Calculated properties

Within B3LYP-D4/C-PCM, the second intermediate in the aqueous cleavage of the Si-Sb bond of SiF3-SbH2 (a cluster model of antimony-doped silicon) by HF (3 further explicit waters, etchant at 1 mol/L, associative path; at this point: adduct) is found to have a Si–Sb distance to the leaving group of 2.672 Å, a d(Si–O) of the new bond of 2.035 Å and an angle θ between the newly formed bond and the bond to the leaving group (LG) of 90 °.
Within PBEsol on r2SCAN geometries, Ir$_{\mathrm{Si}}$ in trinickel silicide (Pm$\bar{3}$m) (chemical potentials bounded by the elemental phases or spontaneous vacancy formation, competing compounds not considered) (remark: not checked against measurements) is found to have a dissolution energy of Ir from bulk Ir (Ni-rich) of 1.09 eV and a dissolution energy of Ir from bulk Ir (Si-rich) of 3.20 eV.
Within r2SCAN with HSE06 band edges, Ru$_{\mathrm{Zr}}$ in PZT 50/50 (R3m) (under the most favourable growth conditions for the dopant, Δμ_Ru = 0 eV and Δμ_Zr = -7.58 eV relative to the elemental phases) (remark: not checked against measurements) is found to have a defect formation energy at the valence band maximum (q = +4) of -3.02 eV, a defect formation energy at the valence band maximum (q = +3) of -2.56 eV, a defect formation energy at the valence band maximum (q = +2) of -2.05 eV, a defect formation energy at the valence band maximum (q = +1) of -1.46 eV, a defect formation energy at the valence band maximum (q = 0) of 0.36 eV and a defect formation energy at the valence band maximum (q = -1) of 2.52 eV.
A Ga$_{\mathrm{Al}}$-Va$_{\mathrm{O}}$ pair in α-alumina (R$\bar{3}$c) (charge -1, spin 1/2, about C1 symmetry, nucleus: O with 4 Al at 1.83 to 2.00 Å, 2.9 Å from the atom with the most spin) was studied in r2SCAN on HSE06 geometries, where its ¹⁷O quadrupole coupling constant equals 2.15 MHz and its Voronoi spin population of the atom equals 0.031 electrons.